Within DFT-r2SCAN, WC-type niobium mononitride [P-6m2] (biaxial ε∥ = +0.75%, (11-20) plane) is found to have a DOS within ~0.2 eV of EF of 0.072 states/eV per atom.
Within optB88-vdW, HfTiV2N4 [P2/m] is found to have a DOS within ~0.2 eV of EF of 0.556 states/eV per atom.